[r2SCAN+rVV10//rev-vdW-DF2] CH3O adsorbate on ruthenium (10-15) with ethylbenzene preadsorbed at an areal density of 1.8 nm⁻², 1.69 nm² cell, PhEt: ethylbenzene (remark: the same calculation in rev-vdW-DF2 missed its lab check on clean surfaces; the clean surface's cell may differ in width): shift in adsorption energy vs. the clean surface (positive if weaker) = 0.12 eV